According to rev-vdW-DF2, a neutral H interstitial in HfPt4Se10 (P-3m1) (45-atom cell, from the pure elements) (remark: doubtful: it includes the strain energy of another functional's geometry) has an energy of formation of 1.01 eV. According to OFR2, a neutral germanium-on-gold antisite (Ge_Au) (site 4 of 7) in Au14CuGe (Amm2, #38) (32-atom supercell, referenced to the pure elements) (remark: doubtful: it includes the strain energy of another functional's geometry) has an energy of formation of 0.34 eV. At the DFT (LDA) level, the neutral phosphorus self-interstitial (P_i) in AlGa3P3Sb (Pmm2, #25) (32-atom supercell, referenced to the pure elements) (remark: doubtful: it includes the strain energy of another functional's geometry) shows an energy of formation of 2.70 eV. At the r2SCAN+SOC level, a neutral antimony-on-hafnium antisite (Sb_Hf) (15-fold site) in Hf10PtSb5 (C2, #5) (32-atom supercell, referenced to the pure elements) (remark: doubtful: it includes the strain energy of another functional's geometry) shows an energy of formation of 1.81 eV.